copper(I) chloride (P42/ncm), freestanding sheet, 4 monolayers
functional: PBE+D3(BJ)
cleavage energy E_cl: 0.3 J m-2

gallium(III) selenide (P6122), (0001) face, 16.0 Å thick
functional: PBE+D4
ionisation energy: 5.8 eV

NiFe (R-3m), (10-10) face, 4.3 Å thick
functional: DFT (PBEsol)
⟨d_NN⟩: 2.374 Å
geometric slab thickness excluding atomic radii: 3.301 Å
closest atom–atom distance: 2.329 Å

TaNbAsP (Imm2), (010) surface, 5.1 Å film
functional: DFT (PBEsol)
E_surf: 2.8 J m-2

Hf4ZrC4N (Imm2)
functional: r2SCAN meta-GGA
cell volume per atom: 12 A^3/atom

In2AlGaN4 (P3m1)
functional: DFT (PBE)
remark: doubtful: it includes the strain energy of another functional's geometry
ΔH_mix relative to InGaN2 (P3m1) and InAlN2 (P3m1): 1.883 meV atom⁻¹

AlNbCSi (R3m), neutral antisite silicon on the aluminum sublattice, 28-site supercell, all Δμ = 0 relative to the elemental phases
functional: r2SCAN meta-GGA
remark: doubtful: it includes the strain energy of another functional's geometry
energy of formation: 0.6 eV

Sc5In2N7 (C2/m), neutral In-on-N antisite (site 2 of 4), 28-atom cell, from the pure elements
functional: DFT (PBEsol)
energy of formation: 9.8 eV

W2MoSi6 (C222), (001) face, 19.8 Å thick
functional: PET-OMAD-S+D3(BJ) (machine-learned potential)
E_surf: 2.8 J m-2

CsAlSO (Imma)
functional: DFT (PBE)
bulk elastic modulus: 53 GPa

costibite (cobalt antimony sulfide), (100) face, 8.9 Å thick
functional: DFT (PBE)
work function: 4.8 eV

PbSnSTe (R3m), (11-20) surface, 6.5 Å film
functional: PW91
remark: doubtful: it includes the strain energy of another functional's geometry
E_surf: 0.3 J m-2